Crystal, Space group, Case, Theory, Remark, Result
GaInS3, "Cc, No. 9", -, LDA, -, ΔHf -0.68 eV per atom
SnHfS2 (10-10), "R-3m, No. 166", 10.0 Å film, HSE06, -, WF 4.38 eV
Yb2Sb4O8BrCl, "I4/mmm, No. 139", -, BEEF-vdW, doubtful: it includes the strain energy of another functional's geometry, mixing energy relative to YbSb2O4Br and YbSb2O4Cl in the P4/mmm structure -0.702 meV atom⁻¹
PdRhIr (10-10), "P-3m1, No. 164", 4.7 Å film, HSE06, -, WF 5.12 eV
TiNbPd14, Cmmm, -, r2SCAN, -, mixing energy relative to TiPd7 and NbPd7 in the I4/mmm structure -3.776 meV atom⁻¹
ZnHf4N2, "P21/m, No. 11", "N_i^0 defect, 28-atom cell, from the pure elements", PET-OMat-S (machine-learned potential), -, E_form -1.39 eV
RhIr (110), "Pmmn, No. 59", 6.6 Å film, PET-MAD-S 1.6 (machine-learned potential), -, specific surface energy 2.43 J/m2
Zr6ScN8, "Fm-3m, No. 225", "Va_N^0 defect (5-fold site), 30-atom cell", r2SCAN+D3(BJ)-ATM, -, density of electronic states g(E) within roughly 0.4 eV on either side of the Fermi level 0.188 states/eV per atom
NiTlO3 (001), "Pnma, No. 62", 5.2 Å film, PBEsol, -, density of electronic states g(E) within roughly 0.2 eV on either side of the Fermi level 0.389 states/eV per atom; spin polarization P close to the Fermi level 35.46 %; largest on-site spin moment 0.610 Bohr magnetons
TcCaBa2O6, "I4/m, No. 87", -, PBEsol, -, mean atomic volume 14.2 Å³/atom
Ti2MoNi, P4/mmm, -, optB88-vdW, -, density of electronic states g(E) within roughly 0.2 eV on either side of the Fermi level 0.930 states/eV per atom
AlGa4InSb6, "P2, No. 3", "Va_Sb^0 defect (next to 4 Ga), 24-atom cell, from the pure elements", PBEsol, doubtful, E_form 2.45 eV
NbIr8, I4/mmm, "neutral Ir vacancy (next to 11 Ir and 1 Nb), 27-atom cell", PBEsol, -, density of electronic states g(E) within roughly 0.4 eV on either side of the Fermi level 0.962 states/eV per atom
Rh4Co, C2/m, "(001) surface, 5.6 Å film", SOGGA, -, density of electronic states g(E) within roughly 0.2 eV on either side of the Fermi level 2.049 states/eV per atom; spin polarization P close to the Fermi level -2.10 %; largest on-site spin moment 1.739 Bohr magnetons
Mo4V19ZrSi8, "I-4m2, No. 119", -, HSE06, -, density of electronic states g(E) within roughly 0.4 eV on either side of the Fermi level 0.753 states/eV per atom
YLa2Mg (100), "C2/m, No. 12", 13.1 Å film, PBEsol, -, WF 3.17 eV